crystal & symmetry & system & theory & remark & result \\
\hline
5-layer stack of BN in Ab Ba Ac Cb Bc stacking & - & registry given bottom first, anions in caps & HSE06 on r2SCAN+rVV10 geometries & not checked against measurements & VB maximum position w.r.t. the vacuum above the slab (at 0.95 of the Γ→K segment) -6.389 eV; VBM weight on layer 1 from the bottom 61 %; VBM weight on layer 2 from the bottom 38 %; VBM weight on layer 3 from the bottom 1 %; VBM weight on layer 4 from the bottom 0.00 %; VBM weight on layer 5 from the bottom 0.00 % \\
TaSi2 & P6_222, no. 180 & interstitial Na (Na_i) diffusion & optB86b-vdW on r2SCAN geometries & not checked against measurements & migration barrier E_m (∥ [001]) 0.72 eV; migration energy for three-dimensional diffusion 1.35 eV; formation energy of the highest transition state for Na migration, referenced to bulk Na 7.23 eV \\
the reaction SiH3CH3* → SiH2CH3* + H* on Sc/Si-terminated ScSi(010) (axes c < a < b) & - & - & harmonic transition-state theory on rev-vdW-DF2 & this method missed its lab check on barriers; the program warned about an electronic state & log10 of the backward rate constant in site⁻¹ s⁻¹ at 300 °C and unit coverages 9.8 \\
amorphous gallium-zinc oxide (1:2 Ga:Zn) & - & O atom (neighbours Ga at 1.84 Å (which has 4 O), Zn at 1.87 Å (4 O), Zn at 1.99 Å (4 O); 2.63 Å from the defect) at an O vacancy (charge +2; the missing O was bonded to 1 Ga and 2 Zn; nearest metals Zn at 2.1 Å, Ga at 2.5 Å, Zn at 2.5 Å, Ga at 2.6 Å and Ga at 3.7 Å) & r2SCAN ΔSCF & not checked against measurements; a learned potential made the glass; without the cell's charged background, about 0.2 eV higher per unit of positive charge & XPS chemical shift ΔE_b of the O 1s level relative to its mean in the defect-free film 0.25 eV \\
the gas-phase dissociative ionization e⁻ + SiF2Br → SiF2 + Br⁺ + 2 e⁻ & - & - & B2GP-PLYP-D3(BJ)//ωB97X-D3(BJ) & not checked against measurements & thermochemical onset at 0 K 13.61 eV \\
amorphous SiO2 with 4.1 OH per nm² & - & reaction O-H* + HfCp2Me2 → O-Hf(C5H5)2Me* + CH4 (HfCp2Me2 = bis(cyclopentadienyl)dimethylhafnium) at a full inhibitor layer of bis(dimethylamino)dimethylsilane (bound by SiMe2(NMe2)2 + H* → SiC4H12N* + C2H7N; 2.1 per nm²), less one molecule per cell,, 1.45 nm² cell & r2SCAN+rVV10 & one patch of a glass that a learned potential made; the reference layer relaxed to a lower form; the slab has a lower form & length of the reacting H–C bond in the transition-state structure 1.47 Å; length of the reacting Hf–O bond in the transition-state structure 2.68 Å; length of the reacting O–H bond in the transition-state structure 1.14 Å; length of the reacting Hf–C bond in the transition-state structure 2.43 Å \\
reaction Ti(CH3CH(CH3)O)4(g) + 3 AlH3(N(CH3)3)(g) → Al3Ti(s) + 3 N(CH3)3(g) + 4 CH3C(CH3)O(g) + 13/2 H2(g) & - & - & ωB97M-V with measured sublimation enthalpies and rev-vdW-DF2's formation energy of the solid & this method missed its lab check & enthalpy of reaction at 298 K 4.94 eV \\
hydroxylated α-Al2O3(0001), with 15.3 bridging OH per nm² & - & reaction OH* + aniline → NHPh* + H2O (surface group's replacement), 1.37 nm² cell & RPBE//r2SCAN+rVV10 & not checked against measurements; a higher saddle may lie on the way; a lower path may exist; the product isn't quite the equation's & activation energy from the adsorbed state 2.40 eV; transition state energy with respect to the isolated reactants 2.58 eV; backward barrier from the adsorbed products 0.65 eV; effective energy barrier including the desorption step (largest climb from any state to any later state) 2.58 eV \\
stack of Al-doped HfO2/SiO2 on Si(001) & - & interface 2, the first interface of SiO2 with HfO2 & HSE06 & one small model of the interface; this method missed its lab check & E_V(a-SiO2) − E_V(a-HfO2) -0.26 eV; conduction band edge offset between amorphous SiO2 and amorphous HfO2 (positive when the SiO2 edge is lower) -1.66 eV \\
reaction of adsorbed Si3H8 with adsorbed Cl to form adsorbed SiH3SiH2SiH2 and adsorbed HCl on the Si-terminated (111) facet of NiSi2 & - & - & optB88-vdW//rev-vdW-DF2 & not checked against measurements & reaction energy at infinite separation of the adsorbed species 0.74 eV \\
CH2CCH on the Ni/Si-terminated NiSi(010) surface (b < a < c setting) & - & - & optB88-vdW//rev-vdW-DF2 & the same calculation in rev-vdW-DF2 missed its lab check & formation energy referenced to gas-phase CH4 and H2 2.54 eV \\
SiI4(ads) → SiI3(ads) + I(ads) on CoSi(100) with mixed Co/Si termination & - & - & optB88-vdW//rev-vdW-DF2 & not checked against measurements; an adsorbate has partly split & reaction energy at infinite separation of the adsorbed species -0.09 eV \\
fluorinated silica glass (SiOF) at 7 at.% F (simulated as Si36F8O68) & - & reaction Si-F + NH3 → Si-NH2 + HF of one molecule with one Si-F bond, at one 1.58 Å bond picked for a low transition state, with the attacked Si bonded to F at 1.58, O at 1.60, O at 1.61 and O at 1.62 Å, and the leaving F to Si at 1.58 Å, the 1st of 2 such & transition-state theory on r2SCAN+rVV10 & not checked against measurements; the glass is a bond-switching model; other bonds change too; the highest of 2 saddles; rough, as the saddle's unstable mode wasn't resolved; no tunnelling or back reaction & log10(A/s⁻¹) at 900 °C (ZPE term included in A) 13.0 \\
NH2/NH-terminated amorphous Si3N4 (4.3 NH2/nm², 4.3 NH/nm²) & - & reaction [C5H7O2]* + Mo(NtBu)2(NMe2)2 → NMe2* + [C5H7O2]Mo(NtBu)2(NMe2) (Mo(NtBu)2(NMe2)2 = bis(tert-butylimido)bis(dimethylamido)molybdenum) at a full inhibitor layer of acetylacetone (enol) (bound by Hacac + NH2* → C5H7O2* + NH3; 3.4 per nm²), at a gas pressure of 10 Pa, in a 1.16 nm² simulation cell & transition-state theory on r2SCAN+rVV10 & not checked against measurements; from a constrained structure, not a true saddle; its edge-sharing tetrahedra may be unusually reactive; one patch of a glass that a learned potential made; the slab has a lower form; with estimated vibrations & log10 of the reaction probability per surface collision at 250 °C -55.3 \\
Si(111), with one H on each top Si atom, then modified (added HF: 0.9 per nm²) & - & recoil ejection of SiF from the surface, kick along the outward normal to the group SiF as a whole, which has 3 Si-Si bonds to the surface and whose Si lies 1.63 Å below the highest atom, 1.15 nm² cell at 0 K, one trajectory after a recoil of 9.024 eV & r2SCAN molecular dynamics & - & normal translational energy of SiF at t = 121.26 fs 0.41 eV \\
fragmentation pathway [RuHF]⁺ → RuH + [F]⁺ (gas phase) & - & - & ωB97M-V//ωB97X-D3(BJ) & not checked against measurements & ΔE_diss(0 K) 12.90 eV \\